DFT results

- 3C-CSi, point defect Ca_{Si}: DD-RSH-CAM (remark: a charge may not be stable) zero-phonon line (ZPL) for hole capture at q = -1 1.43 eV, E_rel (h⁺ capture at q = -1) 0.43 eV, mean energy of the phonons coupled to hole capture by a centre of charge -1 60 meV, HR factor S, lower limit (h⁺ capture, charge state -1) 7.2, classical barrier for nonradiative hole capture in charge state -1 0.57 eV, emission peak energy for radiative hole capture in charge state -1 1.00 eV